## Au_i in amorphous Ni50Zr50, relaxed from the largest voids, site-averaged
r2SCAN results
remark: this method missed its lab check; a learned potential made the glass; other atoms move most in some hops; single hops understate the barrier to diffusion
minimum single-hop barrier: 1.20 eV

## an extra Ta atom in amorphous WSi2, relaxed from the largest voids, mean over sites
PBEsol on r²SCAN geometries results
remark: the same calculation in r2SCAN missed its lab check; a learned potential made the glass; single hops understate the barrier to diffusion
minimum single-hop barrier: 1.56 eV
E_sol at the TS of the minimum-barrier hop (vs. bulk Ta): 1.01 eV

## Rh_i in amorphous W39Si23N38, relaxed from the largest voids, site-averaged
RPBE on r²SCAN geometries results
remark: the same calculation in r2SCAN missed its lab check; a learned potential made the glass; the glass settled further at some sites; single hops understate the barrier to diffusion
minimum single-hop barrier: 1.40 eV
E_sol at the TS of the minimum-barrier hop (vs. bulk Rh): 1.34 eV

## In_i in amorphous Ti42C17N41, relaxed from the largest voids, site-averaged
r2SCAN results
remark: this method missed its lab check; a learned potential made the glass; other atoms move most in some hops; single hops understate the barrier to diffusion
minimum single-hop barrier: 1.04 eV
E_sol at the TS of the minimum-barrier hop (vs. bulk In): 2.36 eV

## Ag_i in amorphous Hf41Si11N48, relaxed from the largest voids, site-averaged
PBEsol on r²SCAN geometries results
remark: the same calculation in r2SCAN missed its lab check; a learned potential made the glass; single hops understate the barrier to diffusion
minimum single-hop barrier: 1.18 eV
E_sol at the TS of the minimum-barrier hop (vs. bulk Ag): 1.98 eV

## an extra W atom in amorphous TiN, relaxed from the largest voids, mean over sites
RPBE on r²SCAN geometries results
remark: the same calculation in r2SCAN missed its lab check; a learned potential made the glass; the glass settled further at some sites; single hops understate the barrier to diffusion
minimum single-hop barrier: 2.02 eV
E_sol at the TS of the minimum-barrier hop (vs. bulk W): 3.58 eV

## an extra Au atom in amorphous TaC, relaxed from the largest voids, mean over sites
PBEsol on r²SCAN geometries results
remark: the same calculation in r2SCAN missed its lab check; a learned potential made the glass; the glass settled further at some sites; single hops understate the barrier to diffusion
minimum single-hop barrier: 1.61 eV
E_sol at the TS of the minimum-barrier hop (vs. bulk Au): 1.86 eV

## an extra Hf atom in amorphous Ti37Al27C36, relaxed from the largest voids, mean over sites
r2SCAN results
remark: this method missed its lab check; a learned potential made the glass; single hops understate the barrier to diffusion
minimum single-hop barrier: 1.92 eV
E_sol at the TS of the minimum-barrier hop (vs. bulk Hf): 1.55 eV

## Ru_i in amorphous Ta2N, relaxed from the largest voids, site-averaged
r2SCAN results
remark: this method missed its lab check; a learned potential made the glass; other atoms move most in some hops; the glass settled further at some sites; single hops understate the barrier to diffusion
minimum single-hop barrier: 1.56 eV
E_sol at the TS of the minimum-barrier hop (vs. bulk Ru): 1.71 eV

## an extra Ge atom in amorphous TaN, relaxed from the largest voids, mean over sites
PBEsol on r²SCAN geometries results
remark: the same calculation in r2SCAN missed its lab check; a learned potential made the glass; the glass settled further at some sites; some hops don't start from their lowest state; single hops understate the barrier to diffusion
minimum single-hop barrier: 2.77 eV
E_sol at the TS of the minimum-barrier hop (vs. bulk Ge): 3.68 eV

## Mg_i in amorphous Ta36Si14N50, relaxed from the largest voids, site-averaged
PBEsol on r²SCAN geometries results
remark: the same calculation in r2SCAN missed its lab check; a learned potential made the glass; some hops end in hardly any well; the glass settled further at some sites; single hops understate the barrier to diffusion
minimum single-hop barrier: 2.11 eV
E_sol at the TS of the minimum-barrier hop (vs. bulk Mg): 1.10 eV

## K_i in amorphous Ta36Si14N50, relaxed from the largest voids, site-averaged
r2SCAN results
remark: this method missed its lab check; a learned potential made the glass; the glass settled further at some sites; single hops understate the barrier to diffusion
minimum single-hop barrier: 2.34 eV
E_sol at the TS of the minimum-barrier hop (vs. bulk K): 3.56 eV